DFT results

| Compound | Space group | System | Method | Remark | Result |
|---|---|---|---|---|---|
| CH₂CH(ads) → C₂H₂(ads) + H(ads) on the Co(0001) surface | - | - | r2SCAN+rVV10//rev-vdW-DF2 | not checked against measurements | energy of reaction with all species adsorbed separately -0.94 eV |
| aluminium nitride (AlN) | - | Pb_Al defect, charge +1, no free-carrier scattering, 1e20 defects/cm³, averaged over directions | r2SCAN + T-matrix and Boltzmann transport | this method missed its lab check on dopants that give free carriers; the defect's scattering is probably a little low | 300 K lattice thermal conductivity with phonon MFPs boundary-limited to 20 nm 29.3 W m-1 K-1; 300 K lattice thermal conductivity with phonon MFPs boundary-limited to 100 nm 60.4 W m-1 K-1; 300 K lattice thermal conductivity with phonon MFPs boundary-limited to 1000 nm 88.0 W m-1 K-1 |
| TiI₃/C54-TiSi₂(111) (Si-terminated) | - | - | r2SCAN+rVV10//rev-vdW-DF2 | the same calculation in rev-vdW-DF2 missed its lab check on binding energies | adsorption Gibbs free energy ΔG_ads(T, p) at T = 200 °C and p = 10 Pa, harmonic approximation -1.38 eV; adsorption Gibbs free energy ΔG_ads(T, p) at T = 300 °C and p = 10 Pa, harmonic approximation -1.10 eV; adsorption Gibbs free energy ΔG_ads(T, p) at T = 400 °C and p = 10 Pa, harmonic approximation -0.83 eV |
| copper ditelluride (CuTe₂) | Pa3̄ | r2SCAN structure | HSE | - | vF (Fermi-surface average) 5.11 ×10⁵ m/s |
| α-gallia | - | Mo_Ga defect, charge +3, no free-carrier scattering, averaged over directions | PBEsol (partly with r2SCAN force constants) + T-matrix and Boltzmann transport | the same calculation in r2SCAN missed its lab check on dopants that give free carriers; the defect's scattering is probably a little low; the change in the bonds probably reaches beyond the atoms calculated | defect density threshold for 10% suppression of κph at T = 300 K 4.4e+19 cm⁻³; defect density threshold for 50% suppression of κph at T = 300 K 7.6e+20 cm⁻³ |
| gas-phase reaction CH2CHCHCCH2 → CH2CHCHCCH + H | - | - | ωB97M-V//PBE0-D3(BJ) | - | ΔH_298K of reaction 352.6 kJ/mol |
| a 6-atom Ru cluster on monolayer h-BN | - | unreacted with the surface | HSE06+D3(BJ)//r2SCAN+rVV10 | the same calculation in r2SCAN+rVV10 missed its lab check; the program warned about an electronic state | energy of the heaped or upright form less the flat-lying form -3.28 eV |
| reaction AlH(CH₃)₂* + RuCl₄* → AlH(CH₃)₂Cl* + RuCl₃* on the Al-terminated RuAl(100) surface | - | - | RPBE//rev-vdW-DF2 | - | E_act vs. separately adsorbed reactants 0.71 eV |